r²SCAN run on B substituting for Si at the coincidence interface of C54 TiSi2(001) with Ta-terminated WC-type TaN(0001), substituting for Si 1.8 Å from the interface plane, one solute atom per 1.38 nm², matched at 7:19 surface cells, rotated by 4.2°, TaN strained by -1.2% and -1.8%, with a the shortest axis and c the longest (remark: not checked against measurements; an idealized interface, with no sites tried inside the TaN; the host has moments that may be an artifact; the solute relaxes over 1 Å off that site) finished: segregation energy from a substitutional site in bulk TiSi2 (negative if bound) = -0.87 eV
ωB97M-V//r2SCAN+rVV10 run on amorphous HfO2 with 6.7 OH nm⁻² after the reaction O-H* + MoO2Cl2 → O-MoO2Cl* + HCl, reaction MoO2Cl* + H2 → MoHOCl(OH)*, 1.19 nm² cell (remark: not checked against measurements; a lower path may exist; one patch of a glass that a learned potential made) finished: activation barrier (from the adsorbed state) = 1.54 eV, transition-state energy (relative to the separated reactants) = 1.42 eV
GGA-PBEsol run on Ruddlesden-Popper phase Sr3Ti2O7 with 2 Sn substituted for Ti in a cell of 2 formula units, lowest arrangement found, stress-free, space group P21/m, the ideal Ruddlesden-Popper cell's axes a ≤ b, single domain at 0 K and fixed strain (remark: the same calculation in r2SCAN+rVV10 missed its lab check) finished: lowest principal static permittivity = 18.7, middle principal static permittivity = 24.5, highest principal static permittivity = 39.9
rev-vdW-DF2//r2SCAN+rVV10 run on β-Si3N4(0001) surface with OH and NH densities of 6.0 and 6.0 nm⁻², respectively, reaction O-H* + Hf(OtBu)4 → O-Hf(OtBu)3* + tBuOH (Hf(OtBu)4 = tetrakis(tert-butoxo)hafnium), 1.50 nm² cell (remark: r2SCAN+rVV10 missed its lab check on barriers; the slab has a lower form) finished: activation barrier (from the adsorbed state) = 0.43 eV, transition-state energy (relative to the separated reactants) = -0.41 eV
r²SCAN run on a-InGaZnO (In:Ga:Zn = 2:1:1), O atom (neighbours Ga at 1.88 Å (which has 5 O), Zn at 1.95 Å (5 O), In at 2.06 Å (5 O)), defect-free, quenched sample 2 (remark: not checked against measurements; a learned potential made the glass) finished: initial-state O 1s binding-energy shift (relative to its element's mean in the defect-free film) = -0.54 eV
RPBE//rev-vdW-DF2 run on Hf(CH3)Cp adsorbed on Si-terminated HfSi(210) (axes b < c < a) (remark: the same calculation in rev-vdW-DF2 missed its lab check) finished: formation energy (against Hf(s), CH4(g) and H2(g)) = 5.69 eV
harmonic transition-state theory on optB88-vdW//rev-vdW-DF2 run on reaction Si2H6* + F* → SiH3SiH2* + HF* on Mo(110) precovered with 7.1 F per nm², 1.12 nm² cell (remark: the same calculation in rev-vdW-DF2 missed its lab check on clean surfaces' barriers; the layer rearranges into a higher form than its reference, and a lower one may exist; an adsorbed state may be short-lived; an adsorbate has partly split) finished: log10 of the backward rate constant in s⁻¹ (300 °C, per site at unit coverages) = 1.5
r2SCAN+rVV10 run on HCl on the Si(100)-(2×1):Br surface, one Br on every dimer atom, coverage 0.85 per nm², intact (remark: not checked against measurements) finished: adsorption energy (negative if bound) = -0.20 eV
rev-vdW-DF2 run on CH2CHCH2 adsorbed on CoSi(100) exposing both Co and Si atoms (remark: this method missed its lab check) finished: formation energy (against CH4(g) and H2(g)) = 1.83 eV
rev-vdW-DF2 run on SiH3N(CH3)2 on Si-terminated Mo5Si3(110) (remark: this method missed its lab check on binding energies; some starts fell apart, so it may be short-lived) finished: harmonic free energy of adsorption at 10 Pa (200 °C) = -0.19 eV, harmonic free energy of adsorption at 10 Pa (300 °C) = 0.08 eV, harmonic free energy of adsorption at 10 Pa (400 °C) = 0.34 eV
HISS run on O vacancy occupied by two H in amorphous In-Ga oxide with In:Ga = 1:1 (remark: a learned potential made the glass; not checked against measurements) finished: standard deviation over sites of the transition level (+2/0) = 0.25 eV, standard deviation over sites of the transition level (+2/0, after any downhill hop at each charge) = 0.28 eV
HSE06 on r2SCAN geometries run on underdense amorphous InGaZnO4 of density 5.53 g/cm³, O atom (bonded to 1 In, 1 Ga and 2 Zn; 2.51 Å from the defect) at an O vacancy holding one H (charge +1; as H on metal; the missing O was bonded to 2 In, 1 Ga and 1 Zn; nearest metals Ga at 1.7 Å, Zn at 2.0 Å, In at 2.6 Å, In at 2.9 Å and Ga at 3.2 Å) (remark: such values missed their lab check; a learned potential made the glass) finished: quadrupole coupling C_Q of ¹⁷O = -3.41 MHz
rev-vdW-DF2//r2SCAN+rVV10 run on bare TiN(100), HfCl4 adsorbed on a full inhibitor layer of ethanol (bound by EtOH → C2H5O* + ½ H2; 6.7 per nm²), less one molecule per cell,, 1.78 nm² cell (remark: not checked against measurements; it binds more strongly between the inhibitors) finished: molecular adsorption energy (negative if bound) = -0.45 eV
ωB97M-V//PBE0-D3(BJ) run on gas-phase reaction AuMe3(py) → AuMe3 + pyridine, py: pyridine (remark: this method missed its lab check) finished: bond dissociation enthalpy at 298 K = 123.4 kJ/mol, Gibbs energy of reaction at 298 K and 1 bar = 69 kJ/mol, Gibbs energy of reaction at 500 K and 1 bar = 31 kJ/mol, Gibbs energy of reaction at 700 K and 1 bar = -6 kJ/mol
RPBE on rescaled rev-vdW-DF2 geometries run on Sc-terminated ScSi(010) with one Si atom 2.1 Å below the surface replaced by Cl, axes c < a < b (remark: the same calculation in rev-vdW-DF2 missed its lab check on pure metals; run without spin, though it may be magnetic) finished: substitution energy (Cl taken from gaseous HCl minus ½ H2, Si returned to solid Si) = 1.28 eV
LAK run on RuMo2B2 [Pnnm], r2SCAN structure, axes c < a < b finished: ballistic conductance per area (across the (111) plane) = 0.727 ×10¹⁵ S/m²